Calculated properties

formula	space group	system	method	remark	result	observed
HgCuAgGeTe4	I-4	-	r2SCAN	-	bulk modulus B_0 47 GPa	-
Sr4As2O	I4/mmm	-	HSE06 with spin-orbit coupling where it matters, over all directions	-	average electron effective mass 0.30 mₑ	-
PdBe2	R-3m	-	PBEsol	-	shear modulus 69 GPa; Young's modulus 184 GPa	-
Al2LaSi2	P-3m1	-	r2SCAN	-	V/N 22 A^3/atom	-
Si2B3O6N	R32	-	r2SCAN, static, by perturbation theory	-	largest zero-frequency second-harmonic coefficient d for co-polarized fields 2.62 pm/V; static powder d_eff 1.81 pm/V	-
V2MgO4	I41/a	double counting: following, bands: r2scan, kelvin: 600, wavelength: 633	r2SCAN+DMFT at 600 K with a U on the anions	-	DMFT reflectance at 633 nm 9 %; DMFT absorption coefficient at 633 nm 7.2 per μm; optical absorption edge of the insulator at α = 5 μm⁻¹ from dynamical mean-field theory 1.7 eV; solar absorptance α_s of the 200 nm insulating film (DMFT) 48 %	-
TaTi2	P6/mmm	-	r2SCAN	-	formation energy from the elements 0.0 eV atom⁻¹	-
TiAlSbO6	P42nm	-	r2SCAN	-	shear modulus 128 GPa; Young's modulus 322 GPa	-
LaLu3Pd2	P4/mmm	(001) surface	r2SCAN	-	surface energy per unit area 0.9 J/m²	-
PdAg2O3	C2/m	-	perturbation theory (r2SCAN)	-	optical dielectric constant (AMSET input) 13.4	-
SiO2	I-43m	-	r2SCAN	-	formation energy from the elements -3.0 eV atom⁻¹	SiO2 (phase not stated): formation enthalpy = -911 kJ/mol, or -3.15 eV/atom
Al2NiMn2B2	P2/m	-	r2SCAN	-	bulk modulus B_0 150 GPa	-
SiO(SO3)	Pnma	-	r2SCAN+rVV10	-	formation energy from the elements -2.0 eV atom⁻¹	-
SnKAsTe	P4/mbm	-	r2SCAN+rVV10	-	V/N 31 A^3/atom	-
Re2TaTi	R-3m	-	r2SCAN, with independent particles	-	365 nm k value of the film 2.72; refractive index n of the film at 365 nm 4.09	-
Ta3RuSe8	Imm2	-	vdW-DF3-opt2	-	ρ_calc 8.38 g/cm3; decomposition energy ΔE_d (compound minus competing phases) 11 meV per atom; density of states at the Fermi level 0.50 per eV per atom	-
WInGdO6	Pna21	-	r2SCAN	-	V/N 13 A^3/atom	-
Ge2SiAs	R-3m	temperature: 300	r2SCAN+D4	-	r2SCAN-BTE phonon thermal conductivity at room temperature, maximised over all directions 49.04 W/(m K); κ_L (avg., isotopically pure, 300 K, r2SCAN-BTE) 39.72 W/(m K); four-phonon (4ph) share of scattering among the phonons responsible for heat transport at room temperature from the Peierls–Boltzmann equation in r2SCAN 9.5 %; mean free path above which phonons carry half of the heat at room temperature (Boltzmann transport, r²SCAN) 163.0 nm; phononic thermal conductivity κ_ph parallel to the crystallographic a axis at room temperature from the BTE at the r2SCAN level 49.04 W/(m K); lattice thermal conductivity along the b axis at room temperature (BTE, r2SCAN) 49.04 W/(m K)	-
ZnMo3Te4	P1	-	r2SCAN, on the structure from r2SCANh, of the electrons alone, at long wavelengths	-	index of refraction computed with r²SCAN 4.223; birefringence Δn (r2SCAN) 0.295	-
CaTeO3	Pnma	temperature: 300	Boltzmann equation in r2SCAN	-	κ_l,avg (300 K, phonon BTE, r2SCAN) 4.68 W/(m K); minimum over directions of the lattice thermal conductivity κ_l at room temperature from r2SCAN Boltzmann transport 4.54 W/(m K); κ_ph anisotropy ratio (max/min, 300 K, r2SCAN-BTE) 1.08; mean relative phonon linewidth at room temperature (r2SCAN) 2.1 %; coherence fraction κ_C/(κ_P + κ_C) at room temperature from r2SCAN BTE calculations 7.13 %	-
K2TiMoO6	I4mm	-	r2SCAN	-	ρ_calc 4.22 g/cm3; decomposition energy ΔE_d (compound minus competing phases) 62 meV per atom; atomisation energy per atom 5.44 eV atom⁻¹	-
CuGe2P3	Imm2	-	HSE06	-	calculated minimum direct band gap 0.60 eV	CuGe2P3 (E1, F-43m): optical gap = 0.9 eV (powder, 300 K, diffuse reflection)
Tl2MnTeO6	P-31c	temperature: 300	Boltzmann equation in r2SCAN+rVV10	without scattering by spins	κ_l,avg (300 K, phonon BTE, r2SCAN) 2.94 W/(m K); minimum over directions of the lattice thermal conductivity κ_l at room temperature from r2SCAN Boltzmann transport 0.79 W/(m K); κ_ph anisotropy ratio (max/min, 300 K, r2SCAN-BTE) 5.10	-
Sr4Mn3O10	Cmce	temperature: 300	r2SCAN+U	without scattering by spins	phonon thermal conductivity κ_ph in the direction where it is highest, from the Boltzmann equation with r2SCAN+U at room temperature 2.46 W/(m K); average lattice thermal conductivity of the isotopically pure crystal at room temperature (BTE, r2SCAN+U) 1.90 W/(m K); r2SCAN+U phonon thermal conductivity in the a direction at room temperature from Boltzmann transport theory 2.46 W/(m K); b-axis lattice thermal conductivity κ_l at room temperature from Boltzmann transport theory at the r²SCAN+U level 1.27 W/(m K); phonon thermal conductivity in the c direction at room temperature from the BTE with r2SCAN+U force constants 1.96 W/(m K)	-
CuPdTe	Pnma	-	r2SCAN	-	V/N 18 A^3/atom	-
beta-KSiH3	-	temperature: 300	r2SCAN	-	c-axis κ_lat at room temperature from first-principles Boltzmann transport (r²SCAN) 1.47 W/(m K)	-
NbTiCd2O6	R-3	-	r2SCAN	-	ρ_calc 5.18 g/cm3; decomposition energy ΔE_d (compound minus competing phases) 31 meV per atom; atomisation energy per atom 5.45 eV atom⁻¹	-
VPbTl2O4	P21/m	-	r2SCAN+U	-	bulk modulus B_0 21 GPa	-
Sr11O8	R-3m	spin-orbit: if heavy	r2SCAN	-	r2SCAN square-wire resistivity ρ (w = 8 nm, T = 300 K, any SOC correction included) 81.1 micro-ohm cm	-
AlLu3SrSiO9	P21/c	-	HSE06	-	calculated minimum direct band gap 6.04 eV	-
paraelectric Ta2Bi2SrO9	I4/mmm	-	HSE06	-	calculated band gap E_g 3.5 eV	Ta2Bi2SrO9 (Cmc21): band gap = 3.94 eV (photoconductivity)
Hf2Ta2O9	Amm2	-	r2SCAN	-	V/N 14 A^3/atom	-